[optB88-vdW] NbSe₂Te₂W (P6̄m2), Sb on the W site, on 1 of 4 sublattice sites: electronic DOS in a window of about ±0.4 eV centered on the Fermi energy = 0.634 states/eV per atom
[PBEsol] Pt₂Se₆Sn (P3̄m1): electronic DOS in a window of about ±0.4 eV centered on the Fermi energy = 0.161 states/eV per atom
[PBEsol] TaWS2Se2 (P-6m2), neutral Ta vacancy, 24-atom cell (remark: doubtful): electronic DOS in a window of about ±0.4 eV centered on the Fermi energy = 0.219 states/eV per atom
[optB88-vdW] Nb₃S₄Se₄Ta (P3m1), In on the Nb site (site 2 of 3), on 1 of 9 sublattice sites (remark: doubtful): electronic DOS in a window of about ±0.4 eV centered on the Fermi energy = 0.684 states/eV per atom
[r2SCAN] MoS₂Se₂V (P6̄m2), neutral S antisite on the Mo site, 24-atom supercell: electronic DOS in a window of about ±0.4 eV centered on the Fermi energy = 0.231 states/eV per atom, spin polarization around the Fermi energy = -6.22 %, total spin magnetic moment of the cell = 3.986 μB, max. atomic spin moment m_s = 1.083 μB
[SCAN] ordered Sn₀.₅Ge₀.₅ (R3̄m), neutral Sn antisite on the Ge site, 28-atom supercell: electronic DOS in a window of about ±0.4 eV centered on the Fermi energy = 0.072 states/eV per atom
[r2SCAN+D3(BJ)] Pt₃Si₄Zr (Pm), neutral vacancy on the Pt sublattice (site 1 of 3), 32-atom supercell: electronic DOS in a window of about ±0.4 eV centered on the Fermi energy = 0.346 states/eV per atom
[r2SCAN] B20 AlPt, neutral B interstitial, 32-atom supercell: electronic DOS in a window of about ±0.4 eV centered on the Fermi energy = 0.178 states/eV per atom
[GFN1-xTB (tight binding)] ordered Sn₀.₂₅Ge₁.₇₅C (Cm), P on the Ge site (site 1 of 7), on 1 of 21 sublattice sites: electronic DOS in a window of about ±0.4 eV centered on the Fermi energy = 0.176 states/eV per atom
[PBE] Al₃Zr (C2/m), Zn on the Al site (site 3 of 3), on 1 of 24 sublattice sites: electronic DOS in a window of about ±0.4 eV centered on the Fermi energy = 0.267 states/eV per atom
[PBEsol] Pd₂Si (P31m), neutral Pd antisite on the Si site (site 1 of 2), 27-atom supercell: electronic DOS in a window of about ±0.4 eV centered on the Fermi energy = 0.344 states/eV per atom
[GFN1-xTB (tight binding)] C₅GeSi₅Sn (P3m1): electronic DOS in a window of about ±0.4 eV centered on the Fermi energy = 0.075 states/eV per atom
[PBEsol] Ba₂BiSb₂ (C2/m), neutral vacancy on the Sb sublattice, 25-atom supercell: electronic DOS in a window of about ±0.4 eV centered on the Fermi energy = 0.311 states/eV per atom
[LDA] CMoNNb (P3m1), Sb on the Mo site, 11.1% Sb substitution: electronic DOS in a window of about ±0.4 eV centered on the Fermi energy = 0.399 states/eV per atom
[PBE] AlAsGaN (R3m): electronic DOS in a window of about ±0.4 eV centered on the Fermi energy = 0.146 states/eV per atom
[PBE] Cd₄O₂S₂SbY (P4/mmm): electronic DOS in a window of about ±0.4 eV centered on the Fermi energy = 0.160 states/eV per atom
[LDA] LiAg7 (Fm-3m), Cu substituting for Ag (next to 12 Ag), 1 in 28: electronic DOS in a window of about ±0.4 eV centered on the Fermi energy = 0.285 states/eV per atom
[r2SCAN] HfTi3Si8 (C222): electronic DOS in a window of about ±0.4 eV centered on the Fermi energy = 0.339 states/eV per atom
[r2SCAN] LaTi3Si4 (Pm), Sb substituting for Si (site 3 of 4), 25% Sb: electronic DOS in a window of about ±0.4 eV centered on the Fermi energy = 0.587 states/eV per atom
[PBE] Hf₃N₆Ti₂Zr (Pm), S on the N site (site 6 of 6), on 1 of 12 sublattice sites: electronic DOS in a window of about ±0.4 eV centered on the Fermi energy = 0.371 states/eV per atom
[LDA] HfFeGe (P31m): electronic DOS in a window of about ±0.4 eV centered on the Fermi energy = 0.706 states/eV per atom
[LDA] rutile-type IrO₂: electronic DOS in a window of about ±0.4 eV centered on the Fermi energy = 0.491 states/eV per atom
[PBE+D3(BJ)] BiTaS4 (P-6m2), Ge substituting for Bi, 1 in 4: electronic DOS in a window of about ±0.4 eV centered on the Fermi energy = 0.602 states/eV per atom
[PW91] FeNi₄Ru₃ (R3̄m), Co on the Ni site (next to 6 Ni and 6 Ru), 25% Co substitution: electronic DOS in a window of about ±0.4 eV centered on the Fermi energy = 1.321 states/eV per atom, spin polarization around the Fermi energy = -15.96 %, total spin magnetic moment of the cell = 6.044 μB, max. atomic spin moment m_s = 2.797 μB
[PBE+D3(BJ)] Hf₂S₃Se₂Sn₂Te₃ (Pm): electronic DOS in a window of about ±0.4 eV centered on the Fermi energy = 0.244 states/eV per atom, mixing energy relative to Hf₂Sn₂S₃Se₅ and Hf₂Sn₂S₃Te₅ in the Pm structure = 5.917 meV atom⁻¹
[r2SCAN] BaN2 (C2/c): electronic DOS in a window of about ±0.4 eV centered on the Fermi energy = 0.508 states/eV per atom
[PBEsol] Al2Cu (Cmcm), neutral Al vacancy (next to 8 Al and 4 Cu), 36-atom cell: electronic DOS in a window of about ±0.4 eV centered on the Fermi energy = 0.341 states/eV per atom
[PW91] rocksalt BiY (Fm3̄m), neutral vacancy on the Bi sublattice, 32-atom supercell: electronic DOS in a window of about ±0.4 eV centered on the Fermi energy = 0.274 states/eV per atom
[SCAN] C₂GeTi₃ MAX phase: electronic DOS in a window of about ±0.4 eV centered on the Fermi energy = 0.303 states/eV per atom
[PBEsol] Co₄Fe₈Ni₃Pd (Pmm2): electronic DOS in a window of about ±0.4 eV centered on the Fermi energy = 1.175 states/eV per atom, spin polarization around the Fermi energy = -22.62 %, max. atomic spin moment m_s = 2.599 μB
[PBEsol] L10 IrMn (P4/mmm), Co substituting for Mn, 1 in 16: electronic DOS in a window of about ±0.4 eV centered on the Fermi energy = 1.089 states/eV per atom, spin polarization around the Fermi energy = 4.10 %, total spin magnetic moment of the cell = 0.227 μB, max. atomic spin moment m_s = 2.381 μB
[r2SCAN] A15 Nb3Ga (Pm-3n), neutral Nb vacancy, 32-atom cell: electronic DOS in a window of about ±0.4 eV centered on the Fermi energy = 1.047 states/eV per atom